Calculated properties

zinc tungsten oxide [P2/c] by r2SCAN+U+rVV10 -> heat of formation -2.10 eV atom⁻¹; vs experiment: formation enthalpy = -1235 kJ/mol (298 K)
pyrophanite (MnTiO3) [R-3] by r2SCANh -> heat of formation -2.90 eV atom⁻¹; vs experiment: formation enthalpy = -1354 kJ/mol (298 K)
CIPS (copper indium phosphorus sulfide) [Cc] by r2SCAN+rVV10 -> heat of formation -0.45 eV atom⁻¹
Cu2WO4 [P-1] by r2SCAN meta-GGA -> heat of formation -1.49 eV atom⁻¹
Sr3Ni4As4 [Immm] by r2SCAN+rVV10 -> heat of formation -0.65 eV atom⁻¹
PtVO4 [I41md] by HSE06 hybrid DFT -> heat of formation -1.56 eV atom⁻¹
NiAgIn4 [P4/nbm] by r2SCAN meta-GGA -> heat of formation -0.07 eV atom⁻¹
Pb15AsSe16 [Im-3m], NSP calculation by r2SCAN+rVV10 -> heat of formation -0.59 eV atom⁻¹
Sn2Te3 [Pnma] by r2SCAN meta-GGA -> heat of formation -0.18 eV atom⁻¹
HoThCo4 [Pmmm] by r2SCAN meta-GGA -> heat of formation -0.12 eV atom⁻¹
Ag8Zn16B8O31Te [Cm] by r2SCANh -> heat of formation -1.57 eV atom⁻¹
Sr4ZnSi3 [Amm2] by r2SCAN meta-GGA -> heat of formation -0.47 eV atom⁻¹
Sr4PdZn3 [Pmm2] by r2SCAN meta-GGA -> heat of formation -0.33 eV atom⁻¹
LaCu4 [I-4m2] by r2SCAN meta-GGA -> heat of formation -0.14 eV atom⁻¹
Na12Co4TaO4(CO3)4(PO4)3 [P1] by r2SCAN+U -> heat of formation -2.13 eV atom⁻¹
Co3Pt7 [C2/m] by r2SCAN meta-GGA -> heat of formation -0.12 eV atom⁻¹
RhRuO4 [Cmmm] by r2SCAN meta-GGA -> heat of formation -1.10 eV atom⁻¹
elemental rhodium [Fm-3m] by r2SCAN+rVV10 -> heat of formation 0.00 eV atom⁻¹
CuMg2GaTe4 [I-42m] by HSE06+D3 -> heat of formation -0.62 eV atom⁻¹
Rb2Ge2O5 [C2/c] by HSE06 hybrid DFT -> heat of formation -1.79 eV atom⁻¹
strontium orthoborate [R-3c] by r2SCAN meta-GGA -> heat of formation -3.10 eV atom⁻¹
Sr3Ta4O12 [Im-3] by r2SCAN meta-GGA -> heat of formation -3.23 eV atom⁻¹
NiRh3Zn4 [P4/mmm] by r2SCAN meta-GGA -> heat of formation -0.40 eV atom⁻¹
spinel Y2CdSe4 [Fd-3m] by HSE06 hybrid DFT -> heat of formation -1.75 eV atom⁻¹